Calculated properties

crystal & case & functional & remark & film thickness from the topmost atom of the uncoated substrate to the topmost atom of the monolayer, ignoring hydrogen [Å] \\
\hline
bare Cu2O(111) & ordered monolayer of the phosphonic acid C12H24F3O3P (R-PO(OH)2 → RPO3H* + H*, R = 12,12,12-trifluorododecyl, H* on a surface anion), 3.23 molecules per nm², 1 per cell & rev-vdW-DF2 & this kind of calculation missed its lab check; a non-stoichiometric surface may be more stable; includes a rearrangement of the surface & 13.5 \\
bare W(110) surface & ordered monolayer of the thiol C2H6S (R-SH → RS* + ½ H2, R = ethyl), 1-molecule cell, 4.72 molecules/nm² & rev-vdW-DF2 & this kind of calculation missed its lab check & 3.8 \\
bare Mo(110) & ordered monolayer of the sulfonic acid C18H38O3S (R-SO3H → RSO3* + ½ H2, R = octadecyl), 4.77 molecules per nm², 1 per cell & rev-vdW-DF2 & this kind of calculation missed its lab check & 22.1 \\
clean (0001) facet of α-phase Al₂O₃ & ordered monolayer of the amine C12H27N (R-NH2 → RNH2*, R = dodecyl), 1-molecule cell, 5.11 molecules/nm² & rev-vdW-DF2 & this kind of calculation missed its lab check & 14.9 \\
bare Ta(110) surface & ordered monolayer of the carboxylic acid C13H26O2 (R-COOH → RCOO* + ½ H2, R = dodecyl), 2-molecule cell, 5.21 molecules/nm² & rev-vdW-DF2 & this kind of calculation missed its lab check; a carboxylate has bent over, and binds through its carbon too & 16.2 \\
adsorbate-free TiN(100) & ordered monolayer of the carboxylic acid C5H10O2 (R-COOH → RCOO* + ½ H2, R = butyl), 2-molecule cell, 3.2 molecules/nm² & rev-vdW-DF2 & this kind of calculation missed its lab check & 4.6 \\
clean monoclinic HfO₂(1̄11) & ordered monolayer of the phosphonic acid C11H25O4P (R-PO(OH)2 → RPO3H* + H*, R = 11-hydroxyundecyl, H* on a surface anion), 2-molecule cell, 4.58 molecules/nm² & rev-vdW-DF2 & this kind of calculation missed its lab check; a proton has passed between the heads, so the equation gives their average form & 14.7 \\
hydrogen-terminated silicon (111) surface with a single hydrogen atom on every outermost silicon atom & ordered monolayer of the alkene C8H8 (Si-H* + R-CH=CH2 → Si-CH2CH2R*, R = phenyl), 2-molecule cell, 5.21 molecules/nm² & rev-vdW-DF2 & this kind of calculation missed its lab check & 7.0 \\
bare Ru(0001) surface & ordered monolayer of the thiol C11H25NS (R-SH → RS* + ½ H2, R = 11-aminoundecyl), 2-molecule cell, 4.54 molecules/nm² & rev-vdW-DF2 & this kind of calculation missed its lab check & 14.0 \\
bare Cu(100) surface & ordered monolayer of the thiol C6H6S (R-SH → RS* + ½ H2, R = phenyl), 2-molecule cell, 4.51 molecules/nm² & rev-vdW-DF2 & this kind of calculation missed its lab check; without the metal adatoms that real thiolates bind & 5.9 \\
bare monoclinic ZrO2(-111) & ordered monolayer of the thiol C18H38S (R-SH → RS* + H*, R = octadecyl, H* on a surface anion), 4.51 molecules per nm², 2 per cell & rev-vdW-DF2 & this kind of calculation missed its lab check; protons moved, so the layer isn't quite the equation's product & 18.9 \\
α-cristobalite SiO₂(101) (4.9 single silanols/nm²) & ordered monolayer of the aminosilane C15H36N2Si (O-H* + R-SiMe2(NMe2) → O-SiMe2R* + HNMe2, R = 11-aminoundecyl), 2-molecule cell, 2.45 molecules/nm² & rev-vdW-DF2 & this kind of calculation missed its lab check & 9.0 \\